tetragonal GdPd2Si2 (I4/mmm, no. 139) by r2SCAN → elastic stiffness constant C11 211 GPa, elastic stiffness constant C12 72.6 GPa, elastic stiffness constant C13 117 GPa, elastic stiffness constant C33 228 GPa, elastic stiffness constant C44 73.1 GPa, elastic stiffness constant C66 46.6 GPa
tetragonal Rb3PdF5 (P4/mbm, no. 127) by r2SCAN → elastic stiffness constant C11 39.6 GPa, elastic stiffness constant C12 17.0 GPa, elastic stiffness constant C13 22.8 GPa, elastic stiffness constant C33 51.4 GPa, elastic stiffness constant C44 4.7 GPa, elastic stiffness constant C66 17.6 GPa
tetragonal BaIr2Sn2 (I4/mmm, no. 139) by r2SCAN → elastic stiffness constant C11 149 GPa, elastic stiffness constant C12 74.5 GPa, elastic stiffness constant C13 98.9 GPa, elastic stiffness constant C33 161 GPa, elastic stiffness constant C44 33.3 GPa, elastic stiffness constant C66 28.0 GPa
monoclinic cesium pentatitanate (Cs2Ti5O11) (C2/m, no. 12) by r2SCAN → elastic stiffness constant C44 49.5 GPa, elastic stiffness constant C55 25.9 GPa, elastic stiffness constant C66 20.9 GPa, elastic stiffness constant C15 2.7 GPa, elastic stiffness constant C25 -2.6 GPa, elastic stiffness constant C35 -26.5 GPa
triclinic AgCu5F12 (P-1, no. 2) by r2SCAN → elastic stiffness constant C44 28.8 GPa, elastic stiffness constant C55 27.3 GPa, elastic stiffness constant C66 67.7 GPa, elastic stiffness constant C14 0.2 GPa, elastic stiffness constant C15 -17.8 GPa, elastic stiffness constant C16 0.8 GPa
TmAgSe2 (P212121) by r2SCAN → elastic stiffness constant C44 29.5 GPa, elastic stiffness constant C55 29.8 GPa, elastic stiffness constant C66 23.5 GPa
Y2GeSi2 (Immm) by r2SCAN → elastic stiffness constant C44 53.9 GPa, elastic stiffness constant C55 78.3 GPa, elastic stiffness constant C66 50.2 GPa
orthorhombic CaY2O4 (Cmcm, no. 63) by r2SCAN → elastic stiffness constant C11 288 GPa, elastic stiffness constant C12 61.6 GPa, elastic stiffness constant C13 52.0 GPa, elastic stiffness constant C22 252 GPa, elastic stiffness constant C23 101 GPa, elastic stiffness constant C33 206 GPa
Sc6GaTe5 (C2/m) by r²SCAN+rVV10 → elastic stiffness constant C44 52.5 GPa, elastic stiffness constant C55 51.5 GPa, elastic stiffness constant C66 40.2 GPa, elastic stiffness constant C15 -13.8 GPa, elastic stiffness constant C25 14.9 GPa, elastic stiffness constant C35 1.2 GPa
BaCuCrS3 (Cmcm) by r2SCAN → elastic stiffness constant C44 29.2 GPa, elastic stiffness constant C55 35.8 GPa, elastic stiffness constant C66 48.9 GPa
monoclinic KSrScSi2O7 (P21/c, no. 14) by r2SCAN → elastic stiffness constant C46 -5.3 GPa
MgGa2SnO6 (R3) by r2SCAN → elastic stiffness constant C15 -1.1 GPa
monoclinic NiPd2 (C2/m, no. 12) by r2SCAN → elastic stiffness constant C44 68.5 GPa, elastic stiffness constant C55 79.6 GPa, elastic stiffness constant C66 54.1 GPa, elastic stiffness constant C15 -29.7 GPa, elastic stiffness constant C25 8.3 GPa, elastic stiffness constant C35 18.8 GPa
PbTaSe2 (P-6m2) by r2SCAN → elastic stiffness constant C11 136 GPa, elastic stiffness constant C12 41.9 GPa, elastic stiffness constant C13 20.4 GPa, elastic stiffness constant C33 152 GPa, elastic stiffness constant C44 6.2 GPa
monoclinic Ag4MnGe2S7 (Cc, no. 9) by r2SCAN → elastic stiffness constant C11 83.5 GPa, elastic stiffness constant C12 44.0 GPa, elastic stiffness constant C13 50.4 GPa, elastic stiffness constant C22 66.7 GPa, elastic stiffness constant C23 43.4 GPa, elastic stiffness constant C33 80.3 GPa
tetragonal ZrAl2Si (I4/mmm, no. 139) by r2SCAN → elastic stiffness constant C11 211 GPa, elastic stiffness constant C12 119 GPa, elastic stiffness constant C13 50.0 GPa, elastic stiffness constant C33 209 GPa, elastic stiffness constant C44 69.9 GPa, elastic stiffness constant C66 139 GPa
trigonal Sr3Pd4Bi2Sb2 (P-3m1, no. 164) by r²SCAN+rVV10 → elastic stiffness constant C11 119 GPa, elastic stiffness constant C12 62.0 GPa, elastic stiffness constant C13 42.3 GPa, elastic stiffness constant C33 69.6 GPa, elastic stiffness constant C44 21.8 GPa, elastic stiffness constant C14 -1.0 GPa
tetragonal La2PdCu4Ga3 (P-4m2, no. 115) by r2SCAN → elastic stiffness constant C11 133 GPa, elastic stiffness constant C12 66.6 GPa, elastic stiffness constant C13 87.1 GPa, elastic stiffness constant C33 120 GPa, elastic stiffness constant C66 10.9 GPa
monoclinic LiEu2Fe2N3 (C2/c, no. 15) by r2SCAN → elastic stiffness constant C44 51.4 GPa, elastic stiffness constant C55 65.5 GPa, elastic stiffness constant C66 59.4 GPa, elastic stiffness constant C15 -15.9 GPa, elastic stiffness constant C25 5.4 GPa, elastic stiffness constant C35 -4.3 GPa
rhombohedral RbPrSe2 (R-3m, no. 166) by r²SCAN+rVV10 → elastic stiffness constant C11 74.0 GPa, elastic stiffness constant C12 20.6 GPa, elastic stiffness constant C13 23.2 GPa, elastic stiffness constant C33 60.3 GPa, elastic stiffness constant C44 24.9 GPa, elastic stiffness constant C14 10.0 GPa
cubic Mg3Pd2Ga (Fd-3m, no. 227) by r2SCAN → elastic stiffness constant C11 165 GPa, elastic stiffness constant C12 53.6 GPa, elastic stiffness constant C44 35.1 GPa
monoclinic Ti4NbN (C2/c, no. 15) by r2SCAN → elastic stiffness constant C46 -0.4 GPa
orthorhombic MgFeF4 (Cmmm, no. 65) by r²SCAN+U → elastic stiffness constant C11 219 GPa, elastic stiffness constant C12 27.0 GPa, elastic stiffness constant C13 66.7 GPa, elastic stiffness constant C22 201 GPa, elastic stiffness constant C23 97.4 GPa, elastic stiffness constant C33 176 GPa
tetragonal Sc5Zn4Al (P4/mmm, no. 123) by r2SCAN → elastic stiffness constant C11 117 GPa, elastic stiffness constant C12 63.0 GPa, elastic stiffness constant C13 67.3 GPa, elastic stiffness constant C33 113 GPa, elastic stiffness constant C44 79.5 GPa, elastic stiffness constant C66 79.3 GPa